Simulation summary

According to DFT-PBEsol, SnGe2O6 (C222) has a volumetric mass density of 3.627 g/cm3, a nearest-neighbor distance averaged over all atoms of 1.760 Å, a lattice parameter a of 5.494 Å, a length of lattice vector b of 9.797 Å, a unit cell dimension c of 6.124 Å and a Sn-site bond length averaged over the 4 nearest neighbours of 1.932 Å.
According to revPBE, NiAl (R-3m) has a D(E) averaged from about 0.2 eV below to about 0.2 eV above E$_F$ of 0.421 states/eV per atom, an average Fermi velocity of 6.107 10⁵ m/s and a structural energy difference relative to the Amm2 form of 46.58 meV per atom.
According to PBE+SOC, a sheet of MoS2 has a harmonic average of the effective mass of holes over crystal directions of 0.538 m₀.
At the optB86b-vdW level, GeSi2 (C2/m) shows an average volume per atom of 21.4 A^3/atom.
At the DFT-r2SCAN level, BaPbZr$_2$O$_6$ (barium lead zirconium oxide) (Pmm2, #25) shows an average volume per atom of 14.8 A^3/atom.
According to PBE0@PBE, a sheet of GaSe has a CBM depth below vacuum of 3.13 eV.
At the DFT-PBE level, bcc Ni shows a D(E) averaged from about 0.2 eV below to about 0.2 eV above E$_F$ of 1.643 states/eV per atom, an average Fermi velocity of 2.660 10⁵ m/s, a spin polarisation in the vicinity of the Fermi level of -74.37 % and a maximum atom-resolved spin moment of 0.588 μ_B. Measurements on Ni (fcc, Fm-3m) find an ordered moment of 0.6 μB (for Ni, 0 K, neutron diffraction).
At the PET-OMat-S (machine-learned potential) level, NbRuAl2 (I-4m2) shows an E$_f$ of -0.35 eV per atom.
According to PET-OMat-S+D3(BJ) (machine-learned potential), ordered CdSe$_{0.5}$Te$_{0.5}$ (R3m, #160) (-2.4% biaxial strain in the (0001) plane) has a strain energy of 8.068 meV per atom and an average in-plane normal stress (+ tensile, − compressive) of -1.748 GPa.
According to DFT (LDA), SbB$_3$N$_4$ (P$\bar{6}$m2, #187) (remark: doubtful: it includes the strain energy of another functional's geometry) has an E$_f$ of 0.87 eV per atom.
At the PET-OMAD-S (machine-learned potential) level, the Pt-Cd compound Pt$_3$Cd$_7$ (Im$\bar{3}$m, #229) shows an incompressibility of 89 GPa.
According to DFT (LDA), CsNa$_2$CuS$_2$ (cesium sodium copper sulfide) (P4mm, #99) has an average electron effective mass of 0.19 m₀.
According to LAK, ordered In$_{0.75}$Al$_{0.25}$P (I$\bar{4}$2m, #121) (remark: doubtful: it includes the strain energy of another functional's geometry) has an energy relative to the ordered P$\bar{4}$m2 structure of -9.404 meV per atom.
At the MACE-MPA-0 (machine-learned potential) level, B2 RuTi shows an incompressibility of 232 GPa.
At the PBE+D3 level, B1 InN (started as Pmmn) (remark: doubtful: it includes the strain energy of another functional's geometry) shows an E − E$_{ZB}$ of 173.0 meV per atom.
According to BLYP, ordered Ba$_{0.5}$Ca$_{0.5}$TiO$_3$ (Fm$\bar{3}$m, #225) has an average electron effective mass of 0.56 m₀.